Calculated properties

BaRuZnP [P4/nmm], (100) surface, 7.9 Å film
functional: r2SCAN
DOS within ~0.2 eV of E_F: 0.537 states/eV per atom

TaZrC₂ [Pmmn, no. 59]
functional: LDA
DOS within ~0.2 eV of E_F: 0.283 states/eV per atom

ZnZr₂Y [P4mm, no. 99], (110) surface plane, 7.0 Å thick layer
functional: r2SCAN
DOS within ~0.2 eV of E_F: 1.260 states/eV per atom

Ti₂Te₃ [C2/m, no. 12], (100) surface plane, 12.0 Å thick layer
functional: PBEsol
DOS within ~0.2 eV of E_F: 0.853 states/eV per atom

SnPdBa [P2₁3, no. 198], (001) surface plane, 10.6 Å thick layer
functional: HSE06
DOS within ~0.2 eV of E_F: 0.429 states/eV per atom

AgTiZr, (100) film, roughly 9 Å in thickness, outermost Ag sites occupied by Hg
functional: HSE06
DOS within ~0.2 eV of E_F: 0.538 states/eV per atom
spin polarization ratio near the Fermi energy: -7.47 %
maximum atom-resolved spin moment: 1.254 μ_B

Ag₃Pt, (010) film, slab thickness ca. 8 Å, Miller indices {110} in the underlying cubic lattice, Cd substitution at the outermost Ag positions
functional: HSE06
DOS within ~0.2 eV of E_F: 0.314 states/eV per atom

IrCa₂Sr [Cmcm, no. 63], (001) surface plane, 13.8 Å thick layer
functional: mBEEF
DOS within ~0.2 eV of E_F: 0.484 states/eV per atom

Ba2SrAg [Pnma], (010) surface, 5.5 Å film
functional: HSE06
DOS within ~0.2 eV of E_F: 0.948 states/eV per atom

CuCaP₂ [Cmcm, no. 63], (100) surface plane, 10.2 Å thick layer
functional: r2SCAN
DOS within ~0.2 eV of E_F: 0.346 states/eV per atom

SnBiSe3 [P21/m]
functional: r2SCAN+SOC
DOS within ~0.2 eV of E_F: 0.371 states/eV per atom

Sc₂MgN [P6₃/mmc, no. 194], (11-20) surface plane, 8.0 Å thick layer
functional: HSEsol
DOS within ~0.2 eV of E_F: 0.743 states/eV per atom

MgIr2In [Fm-3m], (110) surface, 6.7 Å film
functional: HISS
DOS within ~0.2 eV of E_F: 0.238 states/eV per atom

Sn₂V₄Nb₃ [P-3m1, no. 164], (11-20) surface plane, 4.5 Å thick layer
functional: r2SCAN
DOS within ~0.2 eV of E_F: 1.102 states/eV per atom

CuNb₂Ti [P4mm, no. 99], (110) surface plane, 9.2 Å thick layer
functional: optB88-vdW
DOS within ~0.2 eV of E_F: 1.076 states/eV per atom

Sn₃Y₅ [I4/mcm, no. 140], (100) surface plane, 11.9 Å thick layer
functional: HSE06
DOS within ~0.2 eV of E_F: 0.706 states/eV per atom

AlPt₆Y₂ [C2/m, no. 12], (001) surface plane, 6.0 Å thick layer
functional: EV93
DOS within ~0.2 eV of E_F: 0.602 states/eV per atom

TiCo2Al [Imm2], (100) surface, 4.6 Å film
functional: r2SCAN
remark: doubtful
DOS within ~0.2 eV of E_F: 0.675 states/eV per atom
spin polarization ratio near the Fermi energy: -46.55 %
maximum atom-resolved spin moment: 1.357 μ_B

LaCa₄Se₅, (001) film, slab thickness ca. 15 Å, Miller indices {100} in the underlying cubic lattice, Zn substitution at the outermost Ca positions
functional: r2SCAN
DOS within ~0.2 eV of E_F: 0.125 states/eV per atom

Cu3Ge [Pm-3m], (311) surface, 4.4 Å film
functional: LDA
DOS within ~0.2 eV of E_F: 0.244 states/eV per atom

Ni₄Co₄Mn [I4/mmm, no. 139], (100) surface plane, 3.7 Å thick layer
functional: PBEsol
DOS within ~0.2 eV of E_F: 1.262 states/eV per atom
spin polarization ratio near the Fermi energy: -55.48 %
maximum atom-resolved spin moment: 3.003 μ_B

Mo₄V [C2/m, no. 12], (010) surface plane, 8.7 Å thick layer
functional: rev-vdW-DF2
DOS within ~0.2 eV of E_F: 0.880 states/eV per atom

La₂C₂O [C2/c, no. 15]
functional: HSE12s
DOS within ~0.2 eV of E_F: 0.278 states/eV per atom

MgLa2 [Cmcm], (100) surface, 3.8 Å film
functional: r2SCAN
remark: doubtful
DOS within ~0.2 eV of E_F: 1.469 states/eV per atom